Simulation summary

crystal, symmetry, system, method, "distance between the slab's top and bottom atomic planes, not counting H [angstrom]", smallest separation between two non-hydrogen atoms [angstrom]
Sn(0001) surface, #194, H-terminated 23.0 Å slab, GGA-PBE, 20.04, 2.859
diamond-cubic Ge, Fd-3m, "(001) surface, 8.6 Å film, hydrogen-capped", GGA-PBE, 7.075, 2.469
zincblende Si₀.₅Ge₀.₅(110) surface, -, H-terminated 9.8 Å slab, GGA-PBEsol, 7.778, 2.383
diamond cubic Si(111) surface, -, H-terminated 6.3 Å slab, GGA-PBE, 3.883, 2.359
zincblende Sn₀.₅Ge₀.₅(110) surface, -, H-terminated 4.4 Å slab, GGA-PBE, 2.130, 2.640
hexagonal diamond (C), -, "(101̄0) surface plane, H-terminated 10.8 Å slab", GGA-PBEsol, 9.338, 1.525
ordered Ge₀.₂₅Si₀.₇₅(112̄0) surface, #156, H-terminated 3.9 Å slab, GGA-PBEsol, 1.941, 2.340
ordered Si₀.₅Sn₀.₅(100) surface, #40, H-terminated 4.2 Å slab, GGA-PBEsol, 2.321, 2.351
3C-SiC(110) surface, -, H-terminated 4.6 Å slab, GGA-PBE, 3.063, 1.874
ordered Sn₀.₂₅Ge₀.₇₅(112̄0) surface, #160, H-terminated 6.3 Å slab, GGA-PBEsol, 4.272, 2.445
SnSi₂(100) surface, #141, H-terminated 8.2 Å slab, GGA-PBEsol, 6.244, 2.337
Si₃GeSn₂(112̄0) surface, #156, H-terminated 4.1 Å slab, r²SCAN, 2.386, 2.348
SnSi2Ge3, I-4m2, "(100) surface, 8.2 Å film, hydrogen-capped", GGA-PBE, 6.283, 2.411
GeSi₂(112̄0) surface, #156, H-terminated 5.9 Å slab, GGA-PBEsol, 3.895, 2.342
ordered Si₀.₅Ge₀.₅C(100) surface, #115, H-terminated 11.0 Å slab, r²SCAN, 9.556, 1.871